According to r2SCAN meta-GGA, Ba2AuGa2 (space group C2/c, no. 15) has a stiffness matrix element C44 of 14.3 GPa, a stiffness matrix element C55 of 25.7 GPa, a stiffness matrix element C66 of 17.1 GPa, a stiffness matrix element C15 of 3.0 GPa, a stiffness matrix element C25 of 2.9 GPa and a stiffness matrix element C35 of -7.9 GPa.
According to r2SCAN meta-GGA, GeB4O7 (space group Pmn21, no. 31) has a shear modulus G of 127 GPa, a tensile modulus of 292 GPa, a Poisson's ratio of 0.15, a mass density of 3.81 g/cm3, a B of 139 GPa and an A_U of 0.11.
According to r2SCAN meta-GGA, LaAuGa2Al (space group Imm2, no. 44) has a cell volume per atom of 20.5 Å³ per atom.
At the r²SCAN+U level, La5Ti4O15 (space group P21/c, no. 14) shows a hole effective mass along the a axis of 0.82 m_e and a hole effective mass along b of 2.1 m_e.
At the r2SCAN meta-GGA level, Hf2ZrFe9 (space group R-3m, no. 166) (remark: metallic, and in good metals electrons carry most of the heat) shows a Pugh's ductility index (B/G) of 1.73, a speed of longitudinal sound waves of 5.50 km s⁻¹, a transverse speed of sound of 3.14 km s⁻¹, an average elastic wave velocity v_m of 3.49 km s⁻¹, a Θ_D of 431 K and a minimum lattice thermal conductivity κ_min of 1.1 W/(m K).
At the r2SCAN meta-GGA level, Ba2PtIn6 (space group P-3m1) shows a cell volume per atom of 28.5 Å³ per atom.
At the r2SCAN meta-GGA level, Zr2Pd3Ga4 (space group Cmce, no. 64) shows a Bader partial charge averaged over Zr sites of 1.47 e, a Bader partial charge averaged over Pd sites of -0.93 e and a Bader partial charge averaged over Ga sites of -0.04 e.
At the r2SCAN meta-GGA level, Ca2CuP (space group P21/m, no. 11) shows a ⟨V_Bader⟩(Ca) of 14.8 Å^3, a ⟨V_Bader⟩(Cu) of 26.8 Å^3 and a ⟨V_Bader⟩(P) of 32.5 Å^3.